{"compound": "InScFr₂F₆", "space_group": "Fm-3m", "method": "DFT (r2SCAN)", "shortest Sc–F distance [angstrom]": 2.03, "shortest In–F distance [angstrom]": 2.67, "shortest Fr–F distance [angstrom]": 3.34}
{"compound": "Np₂CoNaS₄", "space_group": "Cmcm", "method": "DFT (r2SCAN)", "shortest Co–S distance [angstrom]": 2.26, "shortest Np–S distance [angstrom]": 2.75, "shortest Na–S distance [angstrom]": 2.94}
{"compound": "La2MgAl2", "space_group": "P4/mbm", "method": "DFT (r2SCAN)", "optical absorption per unit volume of a small spherical particle in water between 400 and 700 nm [μm²/μm³]": 19, "optical absorption per unit volume of a small spherical particle in water between 700 and 1350 nm [μm²/μm³]": 5.8}
{"compound": "MgAcON", "space_group": "Pca2₁", "method": "DFT (r2SCAN)", "ΔE(VB1–VB2) [eV]": 0.08}